KHS in P21/m, (100) surface, 8.4 Å film by DFT (PBEsol) => CBM depth below vacuum 1.44 eV
Al2 As3 Ga1, (100) surface slab, t_film ≈ 8 Å, surface ∥ parent {110}_cubic, outermost As → Sb by DFT (PBE) => CBM depth below vacuum 4.03 eV
monoclinic GeAs in C2/m, #12, 2D sheet, 2 ML by DFT-LDA => CBM depth below vacuum 4.26 eV
α-cristobalite SiO₂(1 0 0) in P4₃2₁2, #96, 7.6 Å slab by DFT (PBE) => CBM depth below vacuum 2.49 eV [measured: SiO2 (amorphous): electron affinity 0.9 eV (300 K, approximate)]
As2Se3, sheet by DFT (PBE) => CBM depth below vacuum 3.75 eV
Ag1 Cu3 O2(0001) in R3̄m, #166, 6.2 Å slab by DFT (PBE) => CBM depth below vacuum 4.43 eV
Ge1 Si5(0 1 0) in Imm2, #44, 5.8-Å-thick slab passivated with hydrogen by DFT (PBEsol) => CBM depth below vacuum 3.33 eV
BaTeS2 in P-421m, (100) surface, 7.2 Å film by r2SCAN meta-GGA => CBM depth below vacuum 3.91 eV
ε-MoO₃, 2D sheet, 1-layer by WC => CBM depth below vacuum 6.83 eV [measured: MoO3 (Pnma): electron affinity 6.4 eV]
3C-SiC(1 1 0), 9.3-Å-thick slab passivated with hydrogen by HSE06@PBE => CBM depth below vacuum 2.71 eV
YCl3 in C2/m, sheet, 1 layer by r2SCAN+D3(BJ) => CBM depth below vacuum 3.16 eV
Ge4Te3Se, sheet by SCAN => CBM depth below vacuum 3.53 eV
ordered PbSe₀.₅Te₀.₅(1 1 0) in Pmc2₁, #26, 6.3 Å slab by DFT (PBEsol) => CBM depth below vacuum 3.55 eV
Sb4Se5S, sheet by r2SCAN meta-GGA => CBM depth below vacuum 4.60 eV
GaAl2P3 in P3m1, (11-20) surface, 5.8 Å film by DFT (PBE) => CBM depth below vacuum 5.06 eV
ordered Hg₀.₅Zn₀.₅Se(112̄0) in R3m, #160, 6.3 Å slab by DFT (PBE) => CBM depth below vacuum 4.41 eV